Computed values

[RPBE//rev-vdW-DF2] reaction Mo(HN(CH3)2)(N(CH3)2)3(NH)* → Mo(N(CH3)2)3(NH)* + HN(CH3)2* on Mo/N-terminated β-Mo2N(001) (remark: this method puts whole depositions too far uphill): energy of reaction with all species adsorbed separately = -1.44 eV
[RPBE//r2SCAN+rVV10] (2×1)-reconstructed Si(100) carrying one H on every dimer atom, etch step (*Ge)(*Si)(*SiH)SiH + H2O2(g) → (*Si)(*SiH)SiH(OH) + *Ge(OH) (H2O2 breaking the Si-Ge back bond; Ge in place of one of the site's Si neighbours), 1.18 nm² cell (remark: not checked against measurements): adsorption energy before reaction (negative if bound) = 0.15 eV, energy of reaction, separated reactants to product = -2.73 eV
[r2SCAN+rVV10] a free-standing (001) film of 6 cation layers cut from polar orthorhombic (Pca21) HfO2, polar axis c, 1×2 cell, with 3 × (F⁻ added on the positive face and O replaced by F on the negative face) per 52 Å² cell (remark: not checked against measurements; it may have no barrier to the lower form; only metastable; the k-mesh can miss a band edge): bulk-referenced electron affinity (positive polarization face) = 2.73 eV, electron affinity from the bulk CBM at the negative polar surface = 3.33 eV
[r2SCAN with HSE06 band edges] zinc-blende GaP [F-43m], Sn on P's site (remark: this method missed its lab check): (+1/0) charge transition level above the VBM = 0.33 eV, (+1/0) charge transition level below the CBM = 1.93 eV, (0/−1) charge transition level above the VBM = 0.77 eV, (0/−1) charge transition level below the CBM = 1.49 eV; vs experiment: GaP (F-43m): defect level below the conduction band 0.072 eV (for Sn, donor), defect level below the conduction band 65.5 meV (for Sn, donor)
[optB88-vdW//r2SCAN+rVV10] hydroxylated m-ZrO2(-111) surface (4.5 bridging OH/nm²), reaction C4H9S* + H2O → BuSH + OH* at a full inhibitor layer of butanethiol (bound by BuSH + OH* → C4H9S* + H2O; 3.0 per nm²), 1.33 nm² cell (remark: r2SCAN+rVV10 missed its lab check on layers' densities and losses): Ea from the adsorbed state = 0.59 eV, ΔETS (vs. separated reactants) = -0.27 eV, reaction energy from the separated reactants to the adsorbed products = -0.50 eV, ΔE_rxn (separated reactants → separated products) = 0.68 eV, reaction energy for desorption of the gaseous product = 1.18 eV
[RPBE//rev-vdW-DF2] H(ads) on Rh(111) predosed with H to 13.9 atoms per nm², 1.01 nm² cell (remark: the same calculation in rev-vdW-DF2 missed its lab check on clean surfaces): reaction energy of formation from gaseous H2 = -0.32 eV, shift in adsorption energy vs. the clean surface (positive if weaker) = 0.06 eV
[DFT-r2SCAN] reduced-density amorphous InGaZnO4 (ρ = 5.53 g cm⁻³), O atom (bonded to 2 In and 1 Ga at 1.85 to 2.19 Å), defect-free, quenched sample 6 (remark: such values missed their lab check; a learned potential made the glass): ¹⁷O quadrupole coupling C_Q (eQV_zz/h) = 4.20 MHz, η (EFG) = 0.56
[r2SCAN+rVV10 on rescaled rev-vdW-DF2 geometries] Al-terminated θ-CuAl2(001) surface with one Al atom at 2.3 Å depth replaced by As (remark: the same calculation in rev-vdW-DF2 missed its lab check on pure metals; metastable, as the impurity lies lower away from the site): substitution energy E_sub with AsH3 gas minus 3/2 H2 as the As reservoir and solid Al as the Al reservoir = 0.14 eV, impurity segregation energy, E(this site) − E(same site type 4.7 Å deep) = 0.10 eV
[r2SCAN+rVV10] 2,2,6,6-tetramethyl-3,5-heptanedione (enol) adsorbed on bare Mo(110), coverage 0.65 per nm², intact: deformation energy of the surface = 0.39 eV, deformation energy of the adsorbate = 4.15 eV, adsorbate-surface interaction energy E_int at the adsorbed geometry = -7.71 eV, non-local van der Waals contribution to the adsorption energy = -1.16 eV
[a mean-field microkinetic model on rev-vdW-DF2 (worse than guessing on published processes)] thermal ALD of RhAl on Al/Rh-terminated RhAl(110) from Rh(C2H4)2Cp, then Al(CH3)3, then H2, doses: 10 Pa for 2 s then 100 Pa for 10 s then 100 Pa for 10 s, with 5 s purges (remark: this model missed its lab check; the model has no sink for the precursor's carbon, so any that stays limits growth; growth, off the film's composition, with solid C favoured; the co-reactant alone keeps depositing its own metal): net Al GPC at 300 °C = 5.5 atoms/nm², net Rh GPC at 300 °C = 1.7 atoms/nm²
[r2SCAN+rVV10] organosilicate glass (SiCOH) with two methyl groups to three Si (modelled as Si27C18O45H54), reaction Si-CH3 + H2S → Si-SH + CH4 of one molecule with one Si-CH3 bond, mean over 3 typical bonds (remark: barely checked against measurements; the glass is a bond-switching model; probably about 0.2 eV too low, to judge by coupled cluster on molecules): relative TS energy ΔETS (w.r.t. the gas-phase reactant and guest-free glass) = 2.23 eV, activation barrier ΔE‡ referenced to the molecule's most stable precursor state at the bond = 2.52 eV
[harmonic transition-state theory on rev-vdW-DF2] elementary step SiH4* → SiH3* + H* on Si-covered Ru(0001) with 11.8 preadsorbed Si atoms per nm², 1.02 nm² cell (remark: this method missed its lab check on clean surfaces' barriers; an adsorbed state may be short-lived; the layer has a lower arrangement that the search missed): 200 °C forward rate constant, log10(k/s⁻¹) = 9.4, 300 °C forward rate constant, log10(k/s⁻¹) = 9.7, 400 °C forward rate constant, log10(k/s⁻¹) = 10.0
[CCSD(T)//PBE0-D3(BJ)] gas-phase reaction Pt(acac)2 + H2 → PtH(acac) + Hacac, acac: acetylacetonato (remark: not checked against measurements; the saddle lies below the separated products; oxidative addition wasn't searched): single-step enthalpy of the transition state relative to separated reactants at 298 K = 146.3 kJ/mol
[r2SCAN + spin-orbit coupling] YRu4Sn6 [I-42m], r2SCAN structure: ballistic conductance per unit area across the (001) plane = 0.201 ×10¹⁵ S/m², ballistic conductance per unit area across the (100) plane = 0.177 ×10¹⁵ S/m², ballistic conductance per unit area across the (110) plane = 0.171 ×10¹⁵ S/m², ballistic conductance per unit area across the (101) plane = 0.190 ×10¹⁵ S/m², ballistic conductance per unit area across the (111) plane = 0.183 ×10¹⁵ S/m²
[DFT-r2SCAN] BAs [F-43m], intrinsic Frank partial, Burgers vector 1/3⟨111⟩, line along ⟨110⟩, fault plane (111), core structure: 5/7 ring, with every atom fourfold, dipole array with cores 14 Å apart (remark: not checked against measurements; the cell has little or no gap, so it may not be converged): E_core (rc = b, mean of As and B cores) = 1.522 eV/Å, average line energy of the As- and B-terminated dislocation cores, sum of core, elastic strain and fault terms = 1.988 eV/Å
[ωB97M-V/SMD//B3LYP-D4] transition state in the aqueous oxidation of the Ge-Ge bond of GeH(GeH3)(SiH3)-GeH3 (a cluster model of SiGe) by peracetic acid, 3 further explicit waters, etchant at 1 mol/L, one-step oxidation; at this point: 2 Ge-O bonds form, Ge-Ge breaks and O-O breaks (remark: probably too high, as this functional overestimates saddles with a long O-O bond): Ge-Ge Wiberg bond order (bond to the leaving group) = 0.72, IAO charge on the central Ge atom = 0.04 e, IAO-derived partial atomic charge on the Ge being displaced = 0.39 e, Wiberg bond order of the Ge–O bond being formed = 0.17